First-principles data

1. CH2CH2CH2CHCH ring adsorbed on Ni/Si-terminated NiSi(111): RPBE//rev-vdW-DF2 (remark: the same calculation in rev-vdW-DF2 missed its lab check on binding energies) harmonic ΔG_ads at 200 °C, 10 Pa 0.66 eV, harmonic ΔG_ads at 300 °C, 10 Pa 0.95 eV, harmonic ΔG_ads at 400 °C, 10 Pa 1.23 eV
2. a-Si3N4 with an areal density of 4.3 per nm² for NH2 and 4.3 per nm² for NH, reaction N-H* + Ru(EtCp)(dmpd) → N-Ru(EtCp)* + Hdmpd (Ru(EtCp)(dmpd) = (2,4-dimethylpentadienyl)(ethylcyclopentadienyl)ruthenium) at a full inhibitor layer of acetylacetone (enol) (bound by Hacac + NH2* → C5H7O2* + NH3; 3.4 per nm²), 1.16 nm² cell, gas at 10 Pa: transition-state theory on r2SCAN+rVV10 (remark: not checked against measurements; from a constrained structure, not a true saddle; its edge-sharing tetrahedra may be unusually reactive; one patch of a glass that a learned potential made; other bonds change too; the final products' energy is unknown; the slab has a lower form; with estimated vibrations) log10 of net reaction events per site per second at 150 °C, disregarding competing reactions -65.3, log10 of net reaction events per site per second at 250 °C, disregarding competing reactions -53.0, log10 of net reaction events per site per second at 350 °C, disregarding competing reactions -44.6
3. hcp Ru(0001) / one sheet of graphene / hcp Ru(0001) junction, listed from the bottom up, matched at 13:16:13 surface cells, strained by up to 0.5%, each crystal's close-packed rows turned from the last one's by 14° then 14°, taking the sheet's zigzag rows: r2SCAN+rVV10 (remark: the same calculation in r2SCAN missed its lab check; an idealized interface; a layer is distorted or partly rebuilt) work of adhesion (between the graphene and the upper Ru) 1.39 J/m²
4. orthorhombic Pca2_1 HfO2 with Gd and Sc on 6.25% and 6.25% of the cation sites and compensating V_O on 3.12% of the O sites, stress-free, one quasi-random Hf28Gd2Sc2O62 cell, uniform polarization reversal through the tetragonal structure: GGA-PBEsol (remark: not checked against measurements) polarization reversal barrier 44.5 meV per formula unit, total energy change on polarization reversal with the dopant configuration frozen 20.0 meV per formula unit, spontaneous polarization P_s (half the switched charge along c) 45.3 μC cm⁻²
5. polar orthorhombic ZrO2 (space group Pca2_1) with 3.12% of the cations replaced by Zn and 3.12% by Mo, stress-free, one quasi-random Zr30ZnMoO64 cell: r2SCAN+rVV10 V per cation 33.79 Å^3, average anion off-centring along the polar direction, relative to the fluorite sites 0.279 Å
6. α-cristobalite SiO2 cut along the (101) plane and hydroxylated to 4.9 Q³ Si–OH groups per nm², etch step (*NH)(*O)2SiF + HF(g) → (*NH)(*O)SiF2 + *OH (HF breaking the Si-O back bond; NH in place of one of the site's O neighbours), 1.63 nm² cell: r2SCAN+rVV10 slab HOMO energy vs. vacuum before the reaction step -7.45 eV, LUMO level of the slab before the etch step (E_vac = 0) -1.46 eV, change in outward dipole moment per cell from the initial surface to the adsorbed products 0.26 e Å
7. surface-bound Mo(OH)Cl4 on silicon-terminated Mo5Si3(110): rev-vdW-DF2 net QTAIM charge on the adsorbate -1.79 e, work function change upon adsorption at one adsorbate per 1.01 nm² 0.33 eV, highest harmonic wavenumber of the adsorbate 3505 1/cm
8. amorphous In-Ga-Zn oxide (In:Ga:Zn = 10:1:1), O atom (bonded to 4 In; 2.96 Å from the defect) at interstitial H (charge -1; as H on metal; nearest metals In at 1.8 Å, In at 2.1 Å, In at 2.8 Å, In at 2.8 Å and In at 2.8 Å): r²SCAN (remark: such values missed their lab check; a learned potential made the glass; usually not the lowest form at this charge; the sign means little, as η is near 1) C_Q(¹⁷O) -1.71 MHz, asymmetry parameter η of the electric field gradient tensor 0.94
9. dissociative (e,2e) ionization of gas-phase BH3(NH3) to NH3⁺ and neutral BH3: ωB97M-V//ωB97X-D3(BJ) (remark: not checked against measurements) 0 K thermochemical threshold energy 11.26 eV
10. gas-phase dissociation CuH(acac) → CuH + acac, acac: acetylacetonato: B2GP-PLYP-D3(BJ)//ωB97X-D3(BJ) (remark: not checked against measurements) bond cleavage energy at 0 K 2.12 eV
11. amorphous InGaZnO4 with a low mass density of 4.75 g cm⁻³, O atom (neighbours Zn at 1.94 Å (which has 3 O), Zn at 2.06 Å (3 O), In at 2.20 Å (5 O), In at 2.21 Å (5 O); 2.78 Å from the defect) at an O vacancy (charge +2; the missing O was bonded to 1 In and 3 Zn; nearest metals In at 2.0 Å, Zn at 2.0 Å, Zn at 2.3 Å, Zn at 3.1 Å and Zn at 3.2 Å), 1 eV broadening, energy scale calibrated to ZnO's measured peak: r2SCAN with a full core hole (remark: not checked against measurements; a learned potential made the glass) oxygen K-edge photoabsorption cross section at peak 1 of 3 1.09 Mb, O K-edge XANES peak height (absolute cross section, 2nd of 3 peaks) 0.88 Mb, O K-edge absorption cross section at the 3rd of 3 peaks 0.41 Mb
12. bare Cu2O(111), reaction Cu(tfac)* + H* (on O) → Cu vacancy holding 1 H + Cu(tfac)(g) (tfac = trifluoroacetylacetonate) at a top Cu atom (originally bonded to 1 O), 1.24 nm² cell: RPBE//r2SCAN+rVV10 (remark: not checked against measurements; its electronic state is in doubt) etch product desorption energy 0.94 eV
13. HCl-covered MgO(100) (5.7 HCl/nm², initially bare), 1.41 nm² cell: r2SCAN+rVV10 (remark: a rebuilt layer, which a real surface needn't reach) mean net Bader charge before modification, lifted surface Mg atoms bonded to 4 added Cl atoms 1.74 e, final mean Bader charge on lifted surface Mg with 4 bonds to added Cl 1.73 e
14. vacant Si site on the (001) surface of C49-phase TiSi2 with mixed Si/Ti termination, ideal cut: r2SCAN + transition-state theory with r2SCAN vibrations (remark: this method missed its lab check on pure metals' adatoms; this ideal face wouldn't be stable in equilibrium) base-10 logarithm of the defect diffusion coefficient (cm²/s) parallel to [100] at 300 °C -9.9, log10 of the surface mass-transport diffusivity δD (cm³/s) at 100 °C along [100], stoichiometric crystal -34.6, log10 of the surface mass-transport diffusivity δD (cm³/s) at 300 °C along [100], stoichiometric crystal -26.1, log10 of the surface mass-transport diffusivity δD (cm³/s) at 400 °C along [100], stoichiometric crystal -23.7
15. gas-phase reaction MoO2Br2 + SiH3OH → MoO(OSiH3)(OH)Br2, second reactant: a molecular model of a lone silanol, in its smallest model; surface modeled: silica: ωB97X-D3(BJ) H–O distance in the product (broken bond) 4.13 Å, H-O Mayer BO (cleaved bond, product) 0.00, newly formed Mo–O bond distance in the product 1.84 Å, Mo–O Mayer bond order in the product (new bond) 1.03, newly formed H–O bond distance in the product 0.97 Å, H–O Mayer bond order in the product (new bond) 0.93
16. the reaction CH3NCH* + O* → CH3NC* + OH* on Cu(111): harmonic transition-state theory on RPBE//rev-vdW-DF2 log10 of the forward rate coefficient in s⁻¹ per surface site at 200 °C, for unit coverages of the reactants 10.2, log10 of the forward rate coefficient in s⁻¹ per surface site at 300 °C, for unit coverages of the reactants 10.8, log10 of the forward rate coefficient in s⁻¹ per surface site at 400 °C, for unit coverages of the reactants 11.3, log10 of the reverse rate constant in s⁻¹ at 300 °C, per site at unit coverages 3.6